Computed values

According to HSE, PtCoO2 delafossite (uniaxial strain ∥ [1-100]: -3%) has a density of states within about 0.2 eV of the Fermi level of 0.066 states/eV per atom, an energy relative to the unstrained cell of 6.034 meV/atom and a uniaxial stress, positive in tension of -8.025 GPa.
At the GGA-PBEsol level, Fe6PtNi (space group Fm-3m, no. 225) (+1.5% equibiaxial strain in (110)) (remark: doubtful) shows a density of states within about 0.2 eV of the Fermi level of 1.100 states/eV per atom and a spin polarisation near the Fermi level of -55.66 %.
At the r²SCAN level, C40 TiSi2 (at p = 4.5 GPa) shows a density of states within about 0.2 eV of the Fermi level of 0.359 states/eV per atom.
At the PBEsol+SOC level, UAgSi (space group P63/mmc, no. 194) shows a density of states within about 0.2 eV of the Fermi level of 1.585 states/eV per atom, a largest spin moment on one atom of 1.846 μB and a largest orbital moment on one atom, in size of 0.690 μB.